With RPBE, we obtain for a single adatom of Pt at a step of type A (square microfacet) on Al(111) (remark: the adatom is metastable, as it's lower once it enters or rearranges the surface) an energy change on moving from the terrace to the foot of the step of -0.952 eV.

With RPBE, we obtain for isolated Cu(ads) at step B (triangular microfacet) of Mg(0001) (remark: the adatom is metastable, as it's lower once it enters or rearranges the surface) an energy change on moving from the terrace to the foot of the step of -0.627 eV.

With RPBE, we obtain for a single Co adatom at an A step (with a square microfacet) of Rh(111) an energy change on moving from the terrace to the foot of the step of -0.841 eV.

With r2SCAN+rVV10, we obtain for isolated W(ads) at step B (triangular microfacet) of Ag(111) (remark: the adatom is metastable, as it's lower once it enters or rearranges the surface) an energy change on moving from the terrace to the foot of the step of -0.868 eV.

Calculations on a single adatom of Mn at a step of type A (square microfacet) on Pt(111) with r2SCAN+rVV10 (remark: the slab's magnetism may be an artefact) yield an energy change on moving from the terrace to the foot of the step of -0.980 eV.

Calculations on isolated In(ads) at step B (triangular microfacet) of Ir(111) with r2SCAN+rVV10 (remark: the program warned about an electronic state) yield an energy change on moving from the terrace to the foot of the step of -0.867 eV.

With r2SCAN+rVV10, we obtain for a single Mn adatom at a close-packed step on the Ta(110) surface (remark: functionals disagree on its spin; the slab's magnetism may be an artefact) an energy change on moving from the terrace to the foot of the step of -0.596 eV.